Calculated properties

gaseous TaF5(AsH3), name: (arsine)pentafluorotantalum; ωB97X-D3(BJ); shortest Ta-F distance (center to ligand): 1.855 Å; longest Ta-F distance (center to ligand): 1.887 Å; Ta-As distance: 2.808 Å; smallest As-Ta-F angle: 80 degrees; largest As-Ta-F angle: 179 degrees; smallest F-Ta-F angle: 88 degrees
a-InGaZnO4 cooled at a rate of 270 × 10¹² K/s, interstitial H (charge 0; as H on metal; nearest metals Zn at 1.7 Å, Zn at 1.9 Å, In at 2.7 Å, Ga at 2.9 Å and Ga at 3.1 Å); HSE06 on r2SCAN geometries (remark: not checked against measurements; a learned potential made the glass; the structure isn't a minimum in HSE06; this form is never the stable one in HSE06); standard deviation of the whole ESR pattern from In, Ga and H hyperfine splittings: 15.8 mT; standard deviation of the whole ESR pattern from In, Ga and H hyperfine splittings (without the nucleus that adds most): 7.6 mT; participation ratio of the spin (as a share of a cell of about 170 atoms): 0.051
Ni3Hf2Si4 [Cmce], r2SCAN cell and atomic positions, with b > c > a; r2SCAN+SOC; product ρλ of resistivity and mean free path (constant mean free path, along a): 14.4 ×10⁻¹⁶ Ω m²; product ρλ of resistivity and mean free path (constant mean free path, along b): 38.1 ×10⁻¹⁶ Ω m²; product ρλ of resistivity and mean free path (constant mean free path, along c): 19.5 ×10⁻¹⁶ Ω m²; product ρλ of resistivity and mean free path (constant mean free path, from the conductivity's mean over directions): 20.4 ×10⁻¹⁶ Ω m²
the gas-phase reaction SnBr3 → SnBr2 + Br; a collision-limit estimate on ωB97M(2)//PBE0-D3(BJ) (remark: not checked against measurements); log10 of an upper bound on the high-pressure rate constant in s⁻¹ (200 °C): 1.2; log10 of an upper bound on the high-pressure rate constant in s⁻¹ (300 °C): 3.9; log10 of an upper bound on the high-pressure rate constant in s⁻¹ (400 °C): 5.7
baddeleyite-type HfO2, La replacing Hf complexed with a H interstitial defect, net spin moment: 0 μB for charge 0, 1 μB for charge -1; HISS (remark: one charge is never the lowest (negative U)); mass-weighted displacement ΔQ between the charge states (0/-1): 2.41 amu^½ Å; largest displacement of an atom between the charge states (0/-1): 0.17 Å
amorphous phase of In-Ga-Zn-O with 10:1:1 cation stoichiometry, O atom (bonded to 3 In; 3.90 Å from the defect) at interstitial H (charge -1; as H on metal; nearest metals In at 1.9 Å, In at 1.9 Å, In at 2.4 Å, Zn at 2.7 Å and In at 3.0 Å); DFT (r2SCAN) (remark: such values missed their lab check; a learned potential made the glass; usually not the lowest form at this charge; the sign means little, as η is near 1); quadrupole coupling C_Q of ¹⁷O: 2.62 MHz; field-gradient asymmetry η: 0.92
Cu [Fm-3m], substitutional-interstitial F-O pair (F on the Cu site), separated by 3.26 Å, 1 host atom adjacent to both, 6 Cu around O, 108-site supercell; DFT (r2SCAN); change in the relaxation volume on pairing: 1.0 Å³; largest displacement of a host atom: 0.32 Å; Bader charge of F: -0.76 e; shortest F-Cu distance: 2.17 Å; displacement of F off the lattice site: 0.67 Å; Bader charge of O: -1.14 e
the reaction CCHCHC* → CCHCC* + H* on Mo(110); RPBE//rev-vdW-DF2 (remark: not checked against measurements); reaction energy (each species adsorbed separately): 0.08 eV
hydrogenated amorphous silicon, with 10% H (modelled as H12Si108), one CH4 molecule, at one cell's bottleneck, in a ring of 16 Si atoms, centred 1.46 Å from the nearest atom of the undisturbed glass, closest contact H to H 1.82 Å, at the transition state; r2SCAN+rVV10 (remark: a learned potential made the glass); harmonic wavenumber of the guest with the glass held still (7th highest mode): 1330 cm-1; harmonic wavenumber of the guest with the glass held still (8th highest mode): 1310 cm-1; harmonic wavenumber of the guest with the glass held still (9th highest mode): 1300 cm-1; harmonic wavenumber of the guest with the glass held still (10th highest mode): 600 cm-1; harmonic wavenumber of the guest with the glass held still (11th highest mode): 430 cm-1; harmonic wavenumber of the guest with the glass held still (12th highest mode): 360 cm-1
otherwise clean Si(111)-2×2 with adatoms, reaction H* + H* → H2(g) (recombinative desorption) at an adatom and the nearest rest atom (Si-H and Ge-H), surface supercell of 1.54 nm²; r2SCAN+rVV10; H-H distance at the transition state (a bond that the reaction forms): 0.98 Å; Si-H distance at the transition state (a bond that the reaction breaks): 1.80 Å; Ge-H distance at the transition state (a bond that the reaction breaks): 1.88 Å; lower bound on the transition state's imaginary frequency: 571 cm-1
polar orthorhombic (Pca21) ZrO2 with Sr on 6.25% of the cation sites and compensating vacancies on 3.12% of the O sites, single-domain (111) epitaxial film at -2% in-plane biaxial strain, single Zr30Sr2O62 SQS, 1 ∥ long axis, 3 ∥ polarization defined relative to the fluorite phase; r2SCAN+rVV10 (remark: not checked against measurements; functionals disagree widely); piezoelectric constant d33,f of a clamped film (along its normal): -7.02 pm/V
the bcc Mo(110) / about 10 Å of melt-quenched Ti3SiN4 / bcc Mo(110) junction, the lowest in energy of 3 small samples, listed from the bottom up, close-packed rows parallel; LAK + Landauer transport (remark: the same calculation in r2SCAN missed its lab check on sharp joins of pure metals; a learned potential made the glass); specific resistance: 5.58 fΩ m²; mean electron reflection probability: 86.2 %; Landauer conductance per area: 0.1545 ×10¹⁵ S/m²